Relaxed structures from a DFT study of the gas-phase ligand exchange NiCl2 + SiH2I2 → NiClI + SiH2ClI

They can include metastable forms and fragments. Learned potentials proposed many of the starting structures.

The products' complex (2 Cl, 2 H, 2 I, 1 Ni and 1 Si atoms, triplet), relaxed in ωB97X-D3(BJ):
8
pbc="F F F"
Ni -0.304 -2.151 -0.448
Cl -0.376 1.393 2.195
Cl 1.189 -1.706 1.003
I -1.019 0.248 -1.224
Si 0.349 1.586 0.317
H 0.135 2.971 -0.146
H 1.743 1.142 0.2
I -1.717 -3.482 -1.897

The reactants' complex (2 Cl, 2 H, 2 I, 1 Ni and 1 Si atoms, triplet), relaxed in ωB97X-D3(BJ):
8
pbc="F F F"
Ni -1.146 1.78 -0.895
Cl -0.732 3.771 -1.467
Cl -2.214 -0.042 -0.577
I 2.576 -2.237 1.438
Si 0.567 -1.238 0.561
H -0.451 -1.191 1.619
H 0.192 -1.916 -0.686
I 1.208 1.073 0.006
